Calculated properties

SOGGA gives the YPt2In(0 1 0) surface (P21/m) (t_film = 6.5 Å) (remark: doubtful) an average DOS within approximately ±0.2 eV of the Fermi level of 0.491 states/eV per atom.
PET-OMat-S (machine-learned potential) gives BaSrAgBi (F-43m) a formation enthalpy of -0.64 eV per atom.
PBEsol gives a neutral tantalum vacancy (VTa) in TaTi3C4 (Cmmm) (48 atoms per supercell, pure elements as reference) (remark: doubtful) an E_form of 8.14 eV.
BEEF-vdW gives neutral zirconium on the bismuth site (ZrBi) in Hf3Zr3AlBi2 (P-62m) (supercell of 27 atoms) an average DOS within approximately ±0.4 eV of the Fermi level of 0.700 states/eV per atom.
r2SCAN+SOC gives the (11-20) surface of In2CuAu3Sn3 (P3m1) (9.2 Å film) (remark: doubtful) an average DOS within approximately ±0.2 eV of the Fermi level of 0.311 states/eV per atom.
r2SCAN predicts that a neutral vanadium vacancy (Vac_V) (14-fold site) in V4W3Cr (P4/mmm) (32 atoms per supercell, pure elements as reference) has an E_form of 4.15 eV.
vdW-DF3-opt1 predicts that gallium at the zinc position (GaZn) (next to 3 Pd) in Ba4PdCuZn2 (P-6m2) (substitution level 1/8) (remark: doubtful: it includes the strain energy of another functional's geometry) has a substitution energy of -0.35 eV.
SevenNet-0 (machine-learned potential) gives a neutral silicon vacancy (Vac_Si) (next to 1 Co, 3 Ni and 6 Si) in V2CoNi2Si4 (P3m1) (36 atoms per supercell, pure elements as reference) an E_form of 1.27 eV.
r2SCAN+SOC gives bismuth at the tin position (BiSn) (site 1 of 3) in Ba2CuZn3Sn4 (C222) (substitution level 1/12) a substitution energy of 0.12 eV.
HSE06 gives CrIr3 (Pmmn) (remark: doubtful: it includes the strain energy of another functional's geometry) a formation enthalpy of 0.11 eV per atom.
MS-PBEl predicts that neutral chromium on the rhodium site (CrRh) (next to 4 Cr and 8 Rh) in Cr2Rh3 (I4/mmm) (supercell size: 25 atoms, chemical potential limit: Cr-rich) (remark: doubtful: it includes the strain energy of another functional's geometry) has an E_form of -0.54 eV.
HSE06 predicts that the BaSrCdPBi(1 1 0) surface (Cmc21) (t_film = 13.3 Å) has an average distance from each atom to its closest neighbor of 2.826 Å, a separation of the film's two opposite outermost atomic planes of 12.90 Å and a smallest interatomic separation of 2.560 Å.